Simulation summary

compound, space group, system, method, result
Ti4CrC5, R-3m, "(10-11) surface, ending in half a plane of Ti over half a plane of C, Ti, C, half a plane of Ti and C", r2SCAN meta-GGA, perpendicular relaxation of the outermost titanium atoms away from the slab's central plane -0.12 angstrom
(100) P₂S₇ surface, P2₁/c, "top layer S, then S", r2SCAN+rVV10, perpendicular relaxation of the outermost sulfur atoms away from the slab's central plane 0.09 angstrom
(112̄0) Pt₄La₃ surface, R3̄, "top layer a half layer of Pt, then La", r2SCAN meta-GGA, perpendicular relaxation of the outermost platinum atoms away from the slab's central plane -0.47 angstrom
(010) Dy₂CuS₂O₁₄Te₂ surface, P1̄, "top layer O, then O and Te", r2SCAN meta-GGA, perpendicular relaxation of the outermost oxygen atoms away from the slab's central plane -0.17 angstrom
(001) Al₂GaBiO₆ surface, C2/c, "top layer O, then O and Al", r2SCAN meta-GGA, perpendicular relaxation of the outermost oxygen atoms away from the slab's central plane -0.40 angstrom
(001) Pd₄Sc₅Si₆ surface, Immm, "top layer Sc, then 2 Pd", r2SCAN meta-GGA, perpendicular relaxation of the outermost scandium atoms away from the slab's central plane -0.10 angstrom
Rh2MnSb, I4/mmm, "(101) surface, ending in half a plane of Mn over Rh", r2SCAN meta-GGA, perpendicular relaxation of the outermost manganese atoms away from the slab's central plane -0.13 angstrom
(110) perovskite strontium germanate surface, -, "top layer a half layer of O, then SrGeO", r2SCAN meta-GGA, perpendicular relaxation of the outermost oxygen atoms away from the slab's central plane -0.06 angstrom
(010) Al₃BN₄ surface, Cm, "top layer Al₃BN₄, then Al₃BN₄", r2SCAN meta-GGA, perpendicular relaxation of the outermost boron atoms away from the slab's central plane -0.46 angstrom
(201̄) Rh₃Te₄ surface, C2/m, "top layer Te, then Rh, Te and Rh", r2SCAN meta-GGA, perpendicular relaxation of the outermost tellurium atoms away from the slab's central plane -0.02 angstrom
(101) TiHf₃Sb₂ surface, Immm, "top layer a half layer of Hf, then Sb", r2SCAN meta-GGA, perpendicular relaxation of the outermost hafnium atoms away from the slab's central plane -0.43 angstrom
(331) cubic rubidium selenide surface, -, "top layer Rb, then Se", r2SCAN+rVV10, perpendicular relaxation of the outermost rubidium atoms away from the slab's central plane 0.02 angstrom
(001) Ga₂In₂IrCa surface, Pmma, "top layer Ca, then 2 In", r2SCAN meta-GGA, perpendicular relaxation of the outermost calcium atoms away from the slab's central plane -0.20 angstrom
(110) antifluorite lithium oxide surface, -, "top layer a half layer of Li₂O, then Li₂O", r2SCAN meta-GGA, perpendicular relaxation of the outermost lithium atoms away from the slab's central plane -0.04 angstrom; perpendicular relaxation of the outermost oxygen atoms away from the slab's central plane -0.12 angstrom
(010) manganese silicon nitride surface, Pna2₁, "top layer N, then MnSi", r2SCAN meta-GGA, perpendicular relaxation of the outermost nitrogen atoms away from the slab's central plane -0.02 angstrom
(001) B19 PdTi surface, -, "top layer Ti, then Pd", r2SCAN meta-GGA, perpendicular relaxation of the outermost titanium atoms away from the slab's central plane -0.14 angstrom